DFT results

wurtzite BeSe (space group P63mc) was studied in r2SCAN, where its total magnetic moment per atom equals 0.0 μ_B/atom.